Formula	Symmetry	Case	experimental value	Theory	Remark	Surface energy [J/m2]
Nb2O5 (niobium pentoxide)	#59	(010) surface, 12.9-Å-thick slab	-	GGA-PBEsol	-	0.71
hexagonal niobium diboride	-	(11-20) surface, 10.8-Å-thick slab	-	SevenNet-l3i5 (machine-learned potential)	-	1.97
C14 CaMg2	-	(10-10) surface, 16.1-Å-thick slab	-	MEAM (force field)	-	0.69
Mo5As4	I4/m	(110) surface, 6.8 Å film	-	GGA-PBEsol	-	1.29
orthorhombic tridymite (silica)	#20	(110) surface, 4.4-Å-thick slab	SiO2 (amorphous): mean surface energy 0.259 J/m² (296 K, surface enthalpy, dried precipitated silica gel, heat of solution calorimetry)	BKS (force field)	-	1.39
beta-germanium nitride	-	(0001) surface, 4.6-Å-thick slab	-	GGA-PBE	doubtful: it includes the strain energy of another functional's geometry	1.99
ε-Au3In	-	(100) surface, 4.7-Å-thick slab	-	GGA-PBEsol	-	0.80
IrSn2	#225	(111) surface, 11.0-Å-thick slab	-	DFT-LDA	doubtful: it includes the strain energy of another functional's geometry	0.98
PdPb2	#140	(101) surface, 6.7-Å-thick slab	-	PET-OMat-S (machine-learned potential)	-	0.48
NbTaMo2	#225	(110) surface, 6.8-Å-thick slab	-	WC	doubtful: it includes the strain energy of another functional's geometry	2.98
NbNO	#109	(100) surface, 5.9-Å-thick slab	-	SevenNet-l3i5 (machine-learned potential)	-	0.72
orthorhombic barium chloride	-	(001) surface, 14.0-Å-thick slab	-	rev-vdW-DF2	doubtful: it includes the strain energy of another functional's geometry	0.39
Ta2Nb3WC6	#12	(100) surface, 14.1-Å-thick slab	-	GGA-PBEsol	-	3.38
2H-gallium antimonide	-	(11-20) surface, 6.5-Å-thick slab	-	PBEsol+D3	doubtful: it includes the strain energy of another functional's geometry	0.68
thortveitite-type indium germanate	-	(110) surface, 10.6-Å-thick slab	-	PET-OMAD-S (machine-learned potential)	-	0.94
herzenbergite (tin monosulfide)	-	(110) surface, 3.8-Å-thick slab	-	GGA-PBE	-	0.20
NiSb2 (nickel diantimonide)	#58	(010) surface, 9.6-Å-thick slab	-	DFT-LDA	-	1.02
Y2Hf2O7	C2/m	(010) surface, 14.1 Å film	-	MACE-MPA-0 (machine-learned potential)	-	1.28
Ga5AlP6	Cm	(010) surface, 5.8 Å film	-	PET-MAD-S 1.6+D3(BJ) (machine-learned potential)	-	1.08
BaMn2P2	#139	(101) surface, 10.8-Å-thick slab	-	PET-OMat-S (machine-learned potential)	-	1.07
Rb2S3 (rubidium trisulfide)	#36	(100) surface, 7.6-Å-thick slab	-	PBE+D3(BJ)	doubtful: it includes the strain energy of another functional's geometry	0.37
ZrTi4N5	#87	(001) surface, 8.6-Å-thick slab	-	PET-OMat-S (machine-learned potential)	-	1.05
MgZn3O4	#8	(010) surface, 8.1-Å-thick slab	-	r2SCAN meta-GGA	doubtful: it includes the strain energy of another functional's geometry	1.26
NbNiSi	F-43m	(110) surface, 7.9 Å film	-	DFT-LDA	-	2.16
PtNiAl2	#47	(110) surface, 4.2-Å-thick slab	-	GGA-PBE	-	1.31
TiCrP	#189	(10-10) surface, 16.5-Å-thick slab	-	GGA-PBEsol	doubtful	2.85
InGa2As3	#44	(100) surface, 6.1-Å-thick slab	-	GGA-PBE	-	0.54
wurtzite beryllium selenide	-	(11-20) surface, 11.0-Å-thick slab	-	GGA-PBE	-	0.43
Fe3NiB2	#42	(110) surface, 5.4-Å-thick slab	-	MACE-MPA-0 (machine-learned potential)	-	2.65
NaBiS2 (sodium bismuth sulfide)	#166	(11-20) surface, 12.0-Å-thick slab	-	PBE+D3(BJ)	doubtful: it includes the strain energy of another functional's geometry	0.68
InGa2Sb3	Imm2	(010) surface, 13.5 Å film	-	PET-MAD-S 1.6 (machine-learned potential)	-	0.53
MoCrSi2	#4	(001) surface, 9.4-Å-thick slab	-	SevenNet-0 (machine-learned potential)	-	1.69